[LDA] monoclinic SbAsSSe2 (Cm) (remark: doubtful: it includes the strain energy of another functional's geometry): mixing energy relative to Sb2SSe2 and As2SSe2 in the R-3m structure = 18.56 meV per atom